Calculated properties

gaseous HCl, name: hydrogen chloride / binary-encounter-Bethe (BEB) theory on G0W0 levels//ωB97X-D3(BJ) (remark: not checked against measurements) / total electron-impact ionization cross section at 200 eV 2.85 Å² / total electron-impact ionization cross section at 500 eV 1.62 Å² / total electron-impact ionization cross section at 1000 eV 0.970 Å²